low-temperature monoclinic barium bismuth oxide (space group P21/c) / MACE-MPA-0 (machine-learned potential) / heat of formation -1.98 eV/atom
HgZnS2 (space group P63mc) / vdW-DF2 (remark: without LO-TO splitting) / highest Γ-point phonon frequency 297 cm⁻¹
hafnium zirconate (HfZrO4) (space group P-4m2), uniaxial strain ∥ [110]: +2% / HSE06@PBE / computed electronic band gap 6.08 eV
bismuthinite (bismuth trisulfide), biaxial ε_∥ = +2.4%, (001) plane / r2SCAN+D3(BJ) / strain energy E_s 6.044 meV/atom / average in-plane stress (tensile positive) 1.588 GPa